Simulation summary

At the HSE06 with spin-orbit coupling level, BiGeTe2 in P-3m1 shows a HSE06 energy gap without minus with spin-orbit interaction of 0.00 eV.
At the HSE06 with spin-orbit coupling level, tetragonal CsPt2Ga in I-42d shows a HSE06 energy gap without minus with spin-orbit interaction of 0.00 eV.
According to HSE06 with spin-orbit coupling, trigonal Li13InNb14O28 in P-3 has a HSE06 energy gap without minus with spin-orbit interaction of 0.04 eV.
At the HSE06 with spin-orbit coupling level, Y2Bi4O8Te in Cmmm shows a HSE06 energy gap without minus with spin-orbit interaction of 0.10 eV.
At the HSE06 with spin-orbit coupling level, orthorhombic Sr3Bi2O in Cmcm shows a HSE06 energy gap without minus with spin-orbit interaction of 0.00 eV.
According to HSE06 with spin-orbit coupling, tetragonal CuHgZnAlTe4 in I-4 has a HSE06 energy gap without minus with spin-orbit interaction of 0.24 eV.
At the HSE06 with spin-orbit coupling level, hexagonal Be12GeSi8B3C9N3 in P6_3cm shows a HSE06 energy gap without minus with spin-orbit interaction of 0.01 eV.
According to HSE06 with spin-orbit coupling, cubic SnGe9Si6 in F-43m has a HSE06 energy gap without minus with spin-orbit interaction of 0.10 eV.